{"formula": "ScCoNiB₂", "sg": "I-4m2", "xc": "DFT (PBEsol)", "enthalpy of formation [eV/atom]": -0.67}
{"formula": "LuOsH₆", "sg": "R-3m", "xc": "DFT (PBEsol)", "enthalpy of formation [eV/atom]": -0.17}
{"formula": "MgY₃C", "sg": "Pm-3m", "xc": "DFT (r2SCAN)", "enthalpy of formation [eV/atom]": -0.33}
{"formula": "Ta₅Pt", "sg": "Cmmm", "xc": "hybrid DFT (HSE06)", "enthalpy of formation [eV/atom]": -0.28}
{"formula": "NaLi₂Sb", "sg": "R3m", "xc": "DFT (PBEsol)", "enthalpy of formation [eV/atom]": -0.51}
{"formula": "Cu₂HgSiSe₂S₂", "sg": "Fmm2", "xc": "GAM", "enthalpy of formation [eV/atom]": -0.22}
{"formula": "Cs₂SeF₂Br₄", "sg": "I4/mmm", "xc": "DFT (r2SCAN)", "enthalpy of formation [eV/atom]": -1.57}
{"formula": "CsAuCdTe₂", "sg": "Cmme", "xc": "DFT-LDA", "enthalpy of formation [eV/atom]": -0.52}
{"formula": "Sc₂HgIn", "sg": "Fm-3m", "xc": "hybrid DFT (HSE06)", "enthalpy of formation [eV/atom]": -0.50}
{"formula": "TiWPtAl₃", "sg": "Amm2", "xc": "r²SCAN+SOC", "enthalpy of formation [eV/atom]": -0.51}
{"formula": "CsMg4P3", "sg": "P4/mmm", "xc": "DFT (PBEsol)", "enthalpy of formation [eV/atom]": -0.66}
{"formula": "VTaCB", "sg": "P-6m2", "xc": "LAK", "enthalpy of formation [eV/atom]": -0.26}